DFT results

Calculations on trigonal KScW2O8 in P-3m1 with AMSET (on r²SCAN's bands) yield an electron mobility (μ_e) in the PD of 10.5 cm² V⁻¹ s⁻¹ and a μ_p in the photodiode of 1.8 cm² V⁻¹ s⁻¹.
Calculations on orthorhombic Ag3Au2Sn in Fddd with DFT (r2SCAN) yield an average volume per atom of 18 Å^3/atom.